First-principles data

vdW-DF-cx gives Hf2N2S (P-3m1) (+2.25% uniaxial strain along [0001], other dimensions held) a calculated band gap Eg of 0.79 eV.

r2SCAN+SOC predicts that BaAgSi3 (No. 107) has a calculated band gap Eg of 0.00 eV.